Calculated properties

Task: estimate the PET-OMat-S (machine-learned potential) result for VRu₄Ge₃ [I4/mmm].
Answer: lowest optical phonon at the zone centre (negative if imaginary) 105.8 cm⁻¹

Task: estimate the PET-OMAD-S (machine-learned potential) result for Y5PdCu4 [P4/mmm].
Answer: lowest optical phonon at the zone centre (negative if imaginary) 43.64 cm⁻¹

Q: What does PET-OMat-S (machine-learned potential) give for InGaWO6 [P-421m]?
A: The lowest optical phonon at the zone centre (negative if imaginary) is 68.71 cm⁻¹.

Task: estimate the DFT-PBEsol result for Mg₃Rh₂NiIn₃ [P6̄2m].
Answer: lowest optical phonon at the zone centre (negative if imaginary) 82.48 cm⁻¹

Q: What does PET-OMat-S+D3(BJ) (machine-learned potential) give for Hg₂ZnSeTe₂ [Cm]?
A: The lowest optical phonon at the zone centre (negative if imaginary) is 19.88 cm⁻¹.

Q: What does SevenNet-0+D3(BJ) (machine-learned potential) give for Gd₃CuO₆ [P1̄]?
A: The lowest optical phonon at the zone centre (negative if imaginary) is 71.11 cm⁻¹.

Q: What does DFT-PBEsol give for Ti4Nb4Zn [I4/mmm]?
A: The lowest optical phonon at the zone centre (negative if imaginary) is 98.66 cm⁻¹.

Task: estimate the DFT-PBEsol result for Zr₄CrZn₃ [P4/mmm].
Answer: lowest optical phonon at the zone centre (negative if imaginary) 59.51 cm⁻¹

Q: What does PET-OMat-S (machine-learned potential) give for NbVCo₂ [P4/mmm]?
A: The lowest optical phonon at the zone centre (negative if imaginary) is 129.8 cm⁻¹.

Task: estimate the SevenNet-l3i5 (machine-learned potential) result for Co₃Ni [I4/mmm].
Answer: lowest optical phonon at the zone centre (negative if imaginary) 156.0 cm⁻¹

Q: What does DFT-PBEsol give for V₄GaGeC₂ [P6̄m2]?
A: The lowest optical phonon at the zone centre (negative if imaginary) is 105.0 cm⁻¹.

Task: estimate the DFT-PBEsol result for Cd₂ZnS₂Te [P3m1].
Answer: lowest optical phonon at the zone centre (negative if imaginary) 30.34 cm⁻¹

Task: estimate the PET-OMAD-S (machine-learned potential) result for Cs₂PdTe₂ [Immm].
Answer: lowest optical phonon at the zone centre (negative if imaginary) 42.33 cm⁻¹

Task: estimate the PET-OMat-S (machine-learned potential) result for CrPd₃Cu₃ [P6₃/m] (remark: not the ground state).
Answer: lowest optical phonon at the zone centre (negative if imaginary) 75.87 cm⁻¹

Task: estimate the DFT-PBEsol result for ScNb₂B₆ [P6/mmm].
Answer: lowest optical phonon at the zone centre (negative if imaginary) 239.6 cm⁻¹

Task: estimate the DFT-PBEsol result for Ba₂GaAsP [Pmmn].
Answer: lowest optical phonon at the zone centre (negative if imaginary) 46.57 cm⁻¹

Task: estimate the EAM (force field) result for CoPt₄Ni₄ [I4/mmm].
Answer: lowest optical phonon at the zone centre (negative if imaginary) 81.35 cm⁻¹

Task: estimate the DFT-PBEsol result for Pd4AuSn [C2/m].
Answer: lowest optical phonon at the zone centre (negative if imaginary) 97.96 cm⁻¹

Q: What does PET-OMAD-S (machine-learned potential) give for MgRh₄Ge₆ [I4̄2m]?
A: The lowest optical phonon at the zone centre (negative if imaginary) is 84.09 cm⁻¹.

Task: estimate the DFT-PBEsol result for CaFeIrP2 [I-4m2].
Answer: lowest optical phonon at the zone centre (negative if imaginary) 144.9 cm⁻¹

Q: What does DFT-PBEsol give for Ti4RuPd [P4/mmm]?
A: The lowest optical phonon at the zone centre (negative if imaginary) is 106.0 cm⁻¹.

Task: estimate the rVV10 result for V₂Te₃ [C2/m].
Answer: lowest optical phonon at the zone centre (negative if imaginary) 45.93 cm⁻¹

Task: estimate the AM05 result for Ba₄CaZn [P4/mmm].
Answer: lowest optical phonon at the zone centre (negative if imaginary) 31.90 cm⁻¹

Task: estimate the DFT-PBEsol result for Ru₄Rh₃Ni [P6̄m2].
Answer: lowest optical phonon at the zone centre (negative if imaginary) 56.94 cm⁻¹